DFT results

HSE12s gives LaAgMoWO8 [I-4] (remark: doubtful: it includes the strain energy of another functional's geometry) a mixing enthalpy with respect to I-4 LaAgMo2O8 and I-4 LaAgW2O8 of -1.565 meV per atom.